1. orthorhombic yttrium indate: r2SCAN+rVV10 mass per unit volume 6.53 g cm⁻³, energy above the lowest-energy combination of other phases 32 meV/atom, E_coh 5.99 eV per atom
2. Ti2MoGe6 (C222): r2SCAN mass per unit volume 7.48 g cm⁻³, energy above the lowest-energy combination of other phases 46 meV/atom, E_coh 4.55 eV per atom, DOS(E_F) 0.28 per eV per atom
3. TiPo (P63/mmc), no spin: r2SCAN mass per unit volume 9.05 g cm⁻³, E_coh 3.65 eV per atom, DOS(E_F) 0.76 per eV per atom
4. Mg3Hg12FeS16 (I-43m): r2SCAN+rVV10 mass per unit volume 6.45 g cm⁻³, energy above the lowest-energy combination of other phases 61 meV/atom, E_coh 2.62 eV per atom